At the B3LYP-D4/C-PCM level, the second transition state in the aqueous oxidation of the Si-H bond of Si(OSiH3)3-H (a cluster model of silicon's native oxide) by H2SO5 (3 further explicit waters, etchant at 1 mol/L, its parts already together, multistep oxidation; at this point: H-O forms, Si-H breaks, O-O breaks and 2 H transfers) shows a d(Si–H) for the bond to the leaving group of 1.553 angstrom and a magnitude of the imaginary vibrational frequency of 473 cm-1.
According to r2SCAN-D4//ωB97X-D3(BJ), the gas-phase abstraction MoH2(EtCp)2 + CH3 → MoH2(cyclo[C(CHCH3)CHCHCHCH])(EtCp) + CH4 (remark: the same calculation in ωB97M-V missed its lab check on transition metals' reaction enthalpies) has a ΔHr(T = 298 K) of -73.7 kJ mol⁻¹.
According to LDA, polar orthorhombic (Pca21) HfO2 with Sc on 12.5% of the cation sites and W on 6.25% of the cation sites (stress-free, one quasi-random Hf26Sc4W2O64 cell, uniform polarization reversal with the polar and spacer layers swapping roles) (remark: the same calculation in r2SCAN+rVV10 missed its lab check; another path to the same state is lower; real films switch at far lower fields) has an Ec,int from the path's maximum slope, forward direction of 15.7 MV/cm and an intrinsic coercive field from max. dE/dP along the path, backward switching of 16.5 MV/cm.
According to r²SCAN, an O atom (bonded to 3 Ga; 3.77 Å from the defect) at an O vacancy holding two H (charge +2; as one H on metal and a hydroxyl; the missing O was bonded to 3 Ga; nearest metals Ga at 1.8 Å, Ga at 1.8 Å, Ga at 2.3 Å, Ga at 2.9 Å and Ga at 3.3 Å) in amorphous form of Ga2O3 (remark: not checked against measurements; a learned potential made the glass; without the cell's charged background, about 0.2 eV higher per unit of positive charge; with the core hole its sign may differ) has an initial-state O 1s core-level shift (CLS) from the mean O binding energy in the defect-free film of 0.41 eV and a defect-induced initial-state shift in the O 1s binding energy of the same atom of 0.53 eV.
According to r2SCAN+rVV10, an unsupported 8-cation-layer slab model of the (10-10) surface of α-Al2O3 (corundum, R-3c) (clean 2×1 slab cell, 1 Y replacing Al per 123 Å² cell, dopants in the surface cation layer, indices w.r.t. the 4.8 × 4.8 × 13.0 Å cell) (remark: not checked against measurements) has a mean bond-vector displacement upon doping in cation plane 7 from the face nearest the dopants of 0.01 angstrom and a mean bond-vector displacement upon doping in cation plane 8 from the face nearest the dopants of 0.00 angstrom.
According to r2SCAN+rVV10//rev-vdW-DF2, the reaction Ru(chd)(CO)3* → Ru(cyclo[CH2CHCHCHCHCH])(CO)3* + H* on Ru(10-15) precovered with 5.9 CO per nm² (1.69 nm² cell, chd: 1,3-cyclohexadiene) (remark: the same calculation in rev-vdW-DF2 missed its lab check on clean surfaces' barriers; the barrier may be far too high, as the path may not begin at the reactant's lowest pose; any barrier to entering the layer is left out) has a transition-state energy referenced to the vapor-phase reactant of -2.84 eV.
At the HSE06 ΔSCF level, an O atom (bonded to 2 Si at 1.61 to 1.64 Å with an angle of 149°; 2.4 Å from the defect's centre; 0.4 Å into the amorphous SiO2 from the interface) at interstitial H (charge +1; 0.6 Å into the Si from the interface) in a stack of SiO2-covered Si(110) (remark: atoms' shifts narrowly missed their lab check; one small model of the interface) shows an O 1s BE shift vs. the same atom without the defect of 0.81 eV.
At the r2SCAN+rVV10//rev-vdW-DF2 level, CH3 adsorbed on the Cp-precovered, Al/Sc-terminated Al3Sc(111) surface (3.0 Cp/nm²) (surface cell area 2.03 nm²) (remark: the same calculation in rev-vdW-DF2 missed its lab check on clean surfaces; the surface itself rearranges; may include a further rebuilding of the surface) shows an adsorption energy E_ads (negative = bound) of -1.89 eV.
At the optB88-vdW//rev-vdW-DF2 level, the reaction Si2Cl6* → SiCl2SiCl3* + Cl* on Si-terminated CoSi2(111) precovered with 5.4 CH2CHCH2 per nm² (1.12 nm² cell) (remark: the same calculation in rev-vdW-DF2 missed its lab check on clean surfaces' barriers; the surface itself rearranges; the barrier may be too high, as the path starts above the reactants' lowest state; the layer rearranges into a higher form than its reference, and a lower one may exist; the barrier may be too low, as DFT didn't follow the whole path) shows an intrinsic activation energy of the surface step, from the adsorbed reactant of 1.25 eV.
At the PBEsol level, Ni at the coincidence interface of Ir(111) with Ta-terminated WC-type TaN(0001) (one solute atom per 1.02 nm², matched at 16:13 surface cells, rotated by 13.9°, TaN strained by 2.7% and 2.7%) (remark: the same calculation in r2SCAN missed its lab check; an idealized interface, with no sites tried inside the TaN; the conductor would break within itself first) shows a Rice-Wang change in work of separation per solute atom, solute on the TaN fracture surface (negative if embrittling) of -0.06 eV.
At the r2SCAN with a full core hole level, the mean spectrum of 8 random O atoms in amorphous indium zinc oxide with an atomic In:Zn ratio of 5:1 (quenched sample no. 1, free of defects, convolved with a 1 eV broadening function, energies calibrated on the observed peak of ZnO) (remark: not checked against measurements; a learned potential made the glass) shows an absolute height of the 1st of 2 peaks in the oxygen K-edge absorption spectrum of 1.03 Mb and an O K-edge XANES peak height (absolute cross section, 2nd of 2 peaks) of 0.73 Mb.
According to r²SCAN, F-decorated O vacancy near the interface of amorphous HfO2 on amorphous SiO2 (interface model 2) (at a depth of 1.0 Å in amorphous HfO2 from interface 1) (remark: one site in one model; not checked against measurements) has an energy gain on capture of a free F atom (positive if bound) without change of the charge state +1 of 7.24 eV and an E_bind of F (isolated-atom reference, positive = stable against loss of the atom), EF at the amorphous HfO2 CBM of 5.91 eV.